DFT results

When V_O with added N near the a-HfO₂/a-In₃GaZn₂O₈ interface (0.0 angstroms inside the HfO₂ (amorphous) from interface 2) is calculated with TASK (remark: one site in one model; shallow levels aren't counted; a nearby site is lower; a lower state of another sort isn't counted; includes a wider rearrangement of the stack; a more oxidized form may be more stable), the stable defect charge at EF − EV = 0, with EV that of a-In₃GaZn₂O₈ is 5 e.